First-principles data

Within r²SCAN+rVV10, a free-standing (101) film of 8 cation layers cut from polar orthorhombic (Pca21) Hf0.5Zr0.5O2 (polar axis c, Hf and Zr in alternate planes, at +3% biaxial strain, with 1 × (OH⁻ added on the positive face and H⁺ added on the negative face) per 39 Å² cell) (remark: not checked against measurements) is found to have an avg. O bond length (O CN = 2, negative polar face) of 1.98 Å, an average Bader charge of O bonded to 2 cations at the negative polar face of -1.24 e, an avg. O bond length (O CN = 3, negative polar face) of 2.18 Å, an average Bader charge of O bonded to 3 cations at the negative polar face of -1.32 e, a mean distance from OH to its 2 neighboring cations at the surface with negative polarization charge of 2.26 Å and an average net Bader charge of 2-fold cation-coordinated OH at the negative polar surface of -0.72 e.
a free-standing (210) film of 5 cation layers cut from antipolar orthorhombic (Pbca) ZrO2 (indexed on a 10.1 × 5.3 × 5.1 Å cell, bare) was studied in r²SCAN+rVV10 (remark: not checked against measurements), where its average bond length of 2-fold coordinated O at the surface with the lower vacuum level equals 2.00 Å, its average Bader charge QB of oxygen with 2 neighbouring cations at the face where the vacuum level is lower equals -1.25 e, its average bond length of 3-fold coordinated O at the surface with the lower vacuum level equals 2.12 Å and its average Bader charge QB of oxygen with 3 neighbouring cations at the face where the vacuum level is lower equals -1.32 e.
a substrate-free HfO2 film 8 cation layers thick, cut parallel to the (111) plane of the monoclinic P21/c crystal (clean slab) was studied in r²SCAN+rVV10 (remark: not checked against measurements), where its average bond length of 2-fold coordinated surface O equals 1.99 Å, its average Bader charge on surface O atoms bonded to 2 cations equals -1.26 e, its average bond length of 3-fold coordinated surface O equals 2.14 Å, its average Bader charge on surface O atoms bonded to 3 cations equals -1.33 e, its average bond length of 4-fold coordinated surface O equals 2.20 Å and its average Bader charge on surface O atoms bonded to 4 cations equals -1.34 e.